Calculated properties

monoclinic Pd₅B₂ (space group C2/c, #15) | DFT (r2SCAN) | ΔHf: -0.26 eV per atom [experiment: formation enthalpy -179.3 kJ/mol (Mn5C2 type)]
orthorhombic Pt₂NiTi (space group Cmcm, #63), neutral V_Ti, under titanium-rich conditions | DFT (r2SCAN) | defect formation enthalpy ΔHf: 4.31 eV
Ca2YAcNi8 (space group R3m) | DFT (r2SCAN) | calculated density: 7.67 g/cm3 | crystal binding energy relative to isolated atoms: 4.27 eV per atom | DOS at EF: 0.913 per eV per atom
cubic ordered Cs₀.₇₅K₀.₂₅F (space group Pm3̄m, #221) | hybrid DFT (HSE06) | theoretical VBM–CBM gap: 7.04 eV
arsenopyrite-type FeSbS | hybrid DFT (HSE06) | theoretical VBM–CBM gap: 1.35 eV
cubic SrCsH₃ (space group Pm3̄m, #221), gap: HSE06, wavelength: 589, thickness: 500 | r²SCAN+rVV10 with independent particles and HSE06's gap | IPA optical dielectric constant: 2.97
orthorhombic Y₂AsO₂ (space group Cmce, #64) | DFT (r2SCAN) | calculated density: 4.98 g/cm3 | energy above the lowest-energy combination of other phases: 71 meV per atom | crystal binding energy relative to isolated atoms: 6.35 eV per atom
tetragonal Al₂Au₅Zr (space group P4/mmm, #123) | DFT (r2SCAN) (remark: the magnetic order is undecided) | maximum local magnetic moment: 0.23 Bohr magnetons | saturation magnetization: 0.03 T | absolute spin polarisation at the Fermi level: 16 % | energy gain of the FM state over the most stable alternative spin configuration: 0.0 meV per magnetic atom
tetragonal TcY₂ (space group I4/mcm, #140), (100) surface | DFT-PBE | E_surf: 1.01 J/m2
tetragonal GaIn₂As₃ (space group I4̄m2, #119) | HSE06+D3 | theoretical direct gap Eg^dir: 0.76 eV | calculated density: 5.69 g/cm3 | energy above the lowest-energy combination of other phases: 21 meV per atom
hexagonal NbKS₂ (space group P6₃/mmc, #194) | r²SCAN+rVV10 | ΔHf: -1.43 eV per atom
CaRu2Si2 (space group I4/mmm), (001) surface | DFT (r2SCAN) | vacuum work function: 2.25 eV